According to r²SCAN, the (H_i + V_Ge) complex in germanium-I (at the measured lattice, charge -3, atom: Ge with 4 Ge at 2.49 to 3.18 Å, 2.0 Å from the defect) has a QTAIM atomic charge of Ge in the ground state of 0.08 e and a change in Ge Bader charge relative to the perfect crystal of 0.08 e. At the ωB97M-V//ωB97X-D3(BJ) level, the gas-phase dissociative electron attachment e⁻ + InMeI → InI⁻ + CH3 (remark: not checked against measurements) shows an E_th (thermochemical, 0 K) of 0.02 eV. At the PBEsol level, Cu grain boundary diffusion along the Σ9 (221)[1-10] symmetric tilt boundary in fcc Al (remark: the same calculation in r2SCAN missed its lab check) shows a Q along [1-10] (formation + migration) of 0.49 eV, a Q along [11-4] (formation + migration) of 0.99 eV, an activation energy in the easiest direction minus the bulk value of -0.85 eV and an activation energy in the easiest direction minus the bulk value, plus the segregation energy of -1.24 eV. At the B2GP-PLYP-D3(BJ)//ωB97X-D3(BJ) level, gaseous GaH3(NCMe) (name: (acetonitrile)trihydridogallium) (remark: not checked against measurements) shows a vertical ionization energy of 9.69 eV, an AIE of 8.61 eV, an adiabatic electron affinity of 0.14 eV and a vertical detachment energy of the anion of 1.64 eV. According to r²SCAN+rVV10, La_Hf in CdI2-type hafnium disulfide has a nearest-neighbour La–S distance, charge state +3 of 2.69 Å, a lanthanum displacement from the lattice site in the +3 charge state of 2.45 Å, a nearest-neighbour La–S distance, charge state -1 of 2.70 Å and a lanthanum displacement from the lattice site in the -1 charge state of 0.62 Å. According to r²SCAN-D4//ωB97X-D3(BJ), the gas-phase dissociative ionization e⁻ + SnH3(NEt2) → SnH2(NEt2) + H⁺ + 2 e⁻ (remark: not checked against measurements) has an E_th (thermochemical, 0 K) of 16.42 eV. According to r²SCAN+rVV10 with PBEsol's Born charges and ε∞, Ge-doped rutile TiO2 (6 Ge replacing Ti in 8 formula units) (one quasi-random cell, stress-free, space group Imm2, the ideal rutile cell's axes a ≤ b, single domain at 0 K and fixed strain) (remark: this method missed its lab check; functionals disagree over twofold along one direction; undoped rutile TiO2 comes out much too soft) has a lowest principal static dielectric constant of 17.5, an intermediate principal value of the static permittivity tensor of 26.9 and an ε_static (largest eigenvalue) of 62.4. At the r²SCAN+rVV10 with HSE06 band edges level, As_W in 2H-tungsten diselenide (remark: this method missed its lab check) shows a transition level ε(0/−) measured from the VBM of 0.57 eV and a transition level ε(0/−) measured down from the CBM of 0.93 eV.